We ran HISS on C10H6B2F4N4 (C2/m) (P = 2 GPa) and found that its calculated direct band gap is 5.288 eV.

We ran OFR2 on MgSr4S5 (I4/mmm) and found that its me* is 0.46 m_0.

We ran DFT (r2SCAN) on CuCoCa2O4 (Immm) (100% unlike-species pairs, Immm ordering) and found that its electronic DOS in a window of about ±0.4 eV centered on the Fermi energy is 0.281 states/eV per atom, its spin polarization near the Fermi level is -94.22 % and its largest on-site spin moment is 2.363 μB.

When ZnHg3Cd2S6 (P3m1) is calculated with B1WC, the V/N is 24 Å^3/atom.

We ran DFT-LDA on C6H3I2NSe3 (P-1) (+3% [010] uniaxial strain) and found that its calculated energy gap is 0.4 eV.

We ran hybrid DFT (HSE06) on MgMoTiC (P6_3mc) and found that its electronic DOS in a window of about ±0.2 eV centered on the Fermi energy is 0.441 states/eV per atom.

We ran PET-MAD-S 1.6 (machine-learned potential) on Pd2PtCoSi5 (P3m1) and found that its V/N is 15 Å^3/atom.

We ran r2SCAN+D3(BJ) on Hg3Pt3Sc2Zr (Amm2) and found that its ΔEf is -0.8 eV per atom.

We ran hybrid DFT (HSE06) on SnGaAuSe4 (I-4) and found that its calculated direct band gap is 1.365 eV and its hole effective mass (harmonic mean over directions) is 0.325 m_0.

We ran hybrid DFT (HSE06) on CdAg2GeSSe3 (P1) and found that its ΔE vs. Cm order is 0.980 meV per atom.

When Au3Ir3Mo2 (Pmmn) is calculated with SOGGA11, the electronic DOS in a window of about ±0.4 eV centered on the Fermi energy is 0.824 states/eV per atom.

When Co8VY3 (R3m) is calculated with DFT (PBEsol) (remark: doubtful), the ΔEf is -0.1 eV per atom.